DFT results

Within PBEsol on HSE06 bands + spin-orbit coupling, 3R-MoTe2 (R3m) (+1.5% biaxial strain in the (0001) plane) is found to have a directionally averaged hole mobility at 300 K of 68.07 cm2/V·s and an in-plane averaged hole mobility μh (strained plane, T = 300 K) of 87.69 cm2/V·s. Within PBEsol on HSE06 bands + spin-orbit coupling, half-Heusler TiIrSb (F-43m) is found to have a directionally averaged hole mobility at 300 K of 86.32 cm2/V·s.